Simulation summary

At the transition-state theory on rev-vdW-DF2//r²SCAN+rVV10 level, triisobutylaluminium adsorbed on methylated amorphous SiO₂ with 2.8 Si-CH₃/nm² and 1.4 OH/nm² (model of SiOCH) (surface cell area 1.45 nm², p = 10 Pa) (remark: not checked against measurements; crowded by its periodic images; one patch of a glass that a learned potential made; the slab may have a lower form) shows a base-10 logarithm of the equilibrium fractional coverage of the intact adsorbate at 250 °C, without reactions of -5.6.